[MACE-MPA-0 (machine-learned potential)] Mg3Ga (Pmmn, No. 59), neutral vacancy on the gallium sublattice (V(Ga)), 32-atom simulation cell, Ga-rich chemical potentials: formation energy = 1.19 eV